Calculated properties

Crystal; Space group; Theory; Result
K3Na2RhF9; C2/m; DFT-r2SCAN; "average Bader charge of K 0.90 e; average Bader charge of Na 0.90 e; average Bader charge of Rh 2.01 e; average Bader charge of F -0.72 e"
Na₂TlAg₃Cl₆; #12; r²SCAN+rVV10 shifted to the HSE06 gap; "index of refraction along b at a wavelength of 589 nm 2.00; index of refraction at 589 nm along a principal axis tilted 39° from a 2.00; n(589 nm) at 51° from c 2.03"
Hf₂ZrZn₃; #123; DFT-r2SCAN; average interband ε₂ between 800 and 2500 nm 31
K2MnTiS4; Fddd; r²SCAN+rVV10; "electron effective mass for density of states calculations 2.9 mₑ; CB effective density of states at 300 K 1.2e+20 per cm³; energy separation to the next conduction band of the same spin 0.29 eV; hole effective mass m_p* 3.3 mₑ; DOS effective mass m*_DOS (holes) 5.1 mₑ; valence band effective density of states N_v at 300 K 2.9e+20 per cm³"